Calculated properties

gas-phase dissociative electron attachment e⁻ + Se(NEtMe)2 → Se(NEtMe)⁻ + NEtMe
functional: PBE0-D3(BJ)//ωB97X-D3(BJ)
remark: not checked against measurements
thermochemical threshold energy at 0 K: 0.31 eV

the gas-phase dissociative electron attachment e⁻ + InF3(NHMe2) → InF2(NHMe2) + F⁻
functional: CCSD(T)//ωB97X-D3(BJ)
remark: not checked against measurements
thermochemical threshold energy at 0 K: 1.57 eV

the gas-phase ion-pair formation e⁻ + PtCp(OH) → Pt(OH)⁻ + Cp⁺ + e⁻
functional: CCSD(T)//ωB97X-D3(BJ)
remark: not checked against measurements
thermochemical threshold energy at 0 K: 10.05 eV

gas-phase dissociative electron attachment e⁻ + YCp2H → YCpH + Cp⁻
functional: ωB97M-V//ωB97X-D3(BJ)
remark: not checked against measurements
thermochemical threshold energy at 0 K: 2.92 eV

gas-phase dissociative electron attachment e⁻ + Sn(iPr)(NMe2) → Sn(iPr) + NMe2⁻
functional: CCSD(T)//ωB97X-D3(BJ)
remark: not checked against measurements
thermochemical threshold energy at 0 K: 2.33 eV

the gas-phase dissociative ionization e⁻ + Si(OMe)3(Me-amd) → Si(OMe)3⁺ + Me-amd + 2 e⁻, Me-amd: N,N'-dimethylacetamidinato
functional: B2GP-PLYP-D3(BJ)//ωB97X-D3(BJ)
remark: not checked against measurements
thermochemical threshold energy at 0 K: 10.47 eV

gas-phase dissociative ionization e⁻ + PMe2(NHtBu) → PMe(NHtBu) + CH3⁺ + 2 e⁻
functional: CCSD(T)//ωB97X-D3(BJ)
remark: not checked against measurements
thermochemical threshold energy at 0 K: 12.75 eV

gas-phase dissociative ionization e⁻ + CuCp(PH3) → CuCp + PH3⁺ + 2 e⁻
functional: CCSD(T)//ωB97X-D3(BJ)
remark: not checked against measurements
thermochemical threshold energy at 0 K: 11.71 eV